Simulation summary

Within r2SCAN meta-GGA, Cs1 O3 Pa1 [No. 12] is found to have a bulk modulus K of 53 GPa.
Within r2SCAN meta-GGA, Ba1 In3 O12 Ta4 [No. 166] is found to have a shear modulus μ of 90 GPa and a modulus of elasticity in tension of 226 GPa.
A V_Zn center in zinc metasilicate ilmenite was studied in the study of a defect (r2SCAN, against HSE06's band edges, with one trapped carrier's self-interaction removed), where its mid-gap defect formation energy in the most favourable chemical-potential limit equals 0.73 eV.
Ag9 Li4 Te2 [No. 147] was studied in r2SCAN meta-GGA, where its calculated VBM–CBM gap equals 0.0 eV.